| Formula | Symmetry | Theory | Result |
|---|---|---|---|
| La5IrIn2 | Pbam | r2SCAN meta-GGA | unscreened Drude plasma energy 2.04 eV; minimum unscreened plasma energy over polarizations 1.98 eV; energy of the lowest plasmon mode 11.65 eV; plasmonic figure of merit −ε′/ε″ at 633 nm 0.17; α_s (opaque sample) 44 %; VLT (10 nm film) 31 % |
| Sc3Mg2Hf2 | Cmmm | r2SCAN meta-GGA | unscreened Drude plasma energy 2.48 eV; minimum unscreened plasma energy over polarizations 1.82 eV; energy of the lowest plasmon mode 13.60 eV; plasmonic figure of merit −ε′/ε″ at 633 nm 0.11; α_s (opaque sample) 42 %; VLT (10 nm film) 23 % |
| TiZn13 | C2/m | r2SCAN meta-GGA | unscreened Drude plasma energy 4.49 eV; minimum unscreened plasma energy over polarizations 3.95 eV; energy of the lowest plasmon mode 12.99 eV; plasmonic figure of merit −ε′/ε″ at 633 nm 0.30; α_s (opaque sample) 30 %; VLT (10 nm film) 14 % |
| Ba2AuZn4Al3 | P-4m2 | r2SCAN meta-GGA | unscreened Drude plasma energy 4.37 eV; minimum unscreened plasma energy over polarizations 3.41 eV; energy of the lowest plasmon mode 10.97 eV; plasmonic figure of merit −ε′/ε″ at 633 nm 0.43; α_s (opaque sample) 37 %; VLT (10 nm film) 29 % |
| Zr2IrAl8 | P4/mmm | r2SCAN meta-GGA | unscreened Drude plasma energy 4.94 eV; minimum unscreened plasma energy over polarizations 3.57 eV; energy of the lowest plasmon mode 16.84 eV; α_s (opaque sample) 42 %; VLT (10 nm film) 27 %; width of the hyperbolic frequency range 0.00 eV |
| Hf3Zr2In3 | Pmmm | r2SCAN meta-GGA | unscreened Drude plasma energy 3.26 eV; minimum unscreened plasma energy over polarizations 2.50 eV; energy of the lowest plasmon mode 14.50 eV; plasmonic figure of merit −ε′/ε″ at 633 nm 0.04; α_s (opaque sample) 43 %; VLT (10 nm film) 27 % |
| TiNbZn | P4/nmm | r2SCAN meta-GGA | unscreened Drude plasma energy 4.36 eV; minimum unscreened plasma energy over polarizations 3.02 eV; energy of the lowest plasmon mode 11.67 eV; plasmonic figure of merit −ε′/ε″ at 633 nm 0.42; α_s (opaque sample) 36 %; VLT (10 nm film) 21 % |
| Sc3NiPd | P2_1/m | r2SCAN meta-GGA | unscreened Drude plasma energy 2.38 eV; minimum unscreened plasma energy over polarizations 1.92 eV; energy of the lowest plasmon mode 12.21 eV; plasmonic figure of merit −ε′/ε″ at 633 nm 0.12; α_s (opaque sample) 46 %; VLT (10 nm film) 33 % |